DFT results

compound	space group	functional	volume per atom [Å³ per atom]
ZnSi2O5	Cmcm	SevenNet-l3i5 (machine-learned potential)	9.9